Formula & Space group & Case & Method & Formation energy E_f [eV] \\
\hline
orthorhombic InWO4 & Cmmm & neutral V_W center, 24-atom supercell, elemental reference states & r²SCAN+SOC & 6.44 \\